KPbFe2O3F3 (space group Pc) was studied in r2SCAN+U, where its formation energy equals -2.17 eV/atom.

Within r2SCAN+rVV10, monoclinic K2MoO2S2 (potassium dioxodithiomolybdate) (space group C2/c) is found to have a formation energy of -1.72 eV/atom.

rhombohedral Mg2MnZn3 (space group R-3m) was studied in r²SCAN, where its formation energy equals -0.14 eV/atom.

Within HSEsol, monoclinic Zr4I5Br3 (space group Pm) is found to have a formation energy of -1.24 eV/atom.

Within r²SCAN, monoclinic Tb2Ir2CuZn (space group C2/m) is found to have a formation energy of -0.68 eV/atom.

orthorhombic CsLiMgI4 (space group I222) was studied in r2SCAN+rVV10, where its formation energy equals -1.42 eV/atom.

cubic FeRe3O12 (space group I4_132) was studied in r2SCAN+U, where its formation energy equals -1.75 eV/atom.

Within r²SCAN, hexagonal SmPtSb (space group P6_3mc) is found to have a formation energy of -1.26 eV/atom.

Within PBE, tetragonal Sm3O4Br (space group P4/mmm) is found to have a formation energy of -3.12 eV/atom.

Cs4Cu3(SeO3)4 (space group P-1) was studied in r2SCAN+rVV10, where its formation energy equals -1.18 eV/atom.

Within r²SCAN, orthorhombic Ta4W3BH (space group Amm2) is found to have a formation energy of -0.12 eV/atom.

tetragonal Na2Cr3Si2O8 (space group P4) was studied in r2SCAN+U, where its formation energy equals -2.19 eV/atom.

trigonal YGeNbO6 (space group P312) was studied in r²SCAN, where its formation energy equals -2.83 eV/atom.

Within r²SCAN, Li4CuSeO6 (space group C2/m) is found to have a formation energy of -1.56 eV/atom.

rhombohedral RhPo6Cl3 (space group R-3c) was studied in r2SCAN+rVV10, where its formation energy equals -0.47 eV/atom.

CeRh2Hg (space group Fm-3m) was studied in PBE, where its formation energy equals -0.49 eV/atom.